Computed values

ScGaO3 [R32]
functional: PBE
calculated smallest direct gap: 3.702 eV

cubic LAO [Pm-3m], -1.6% [111] uniaxial strain
functional: GW (G0W0@PBE)
calculated smallest direct gap: 4.855 eV
measured: unstrained LaAlO3 (perovskite, R-3c): band gap = 5.6 eV